Cd2Ru(CN)6 (P-31m, trigonal), at T = 300 K by r²SCAN → frequency below which heat is carried (50%) 38 cm-1, frequency below which heat is carried (90%) 115 cm-1